Calculated properties

Al2AsSb (P4/mmm), at 2 GPa; DFT-PBEsol; DOS within ~0.2 eV of E_F 0.505 states/eV per atom
Bi2FeNiO6 (R3), +0.75% uniaxial strain along [0001]; SevenNet-l3i5 (machine-learned potential); average volume per atom 12.8 Å3/atom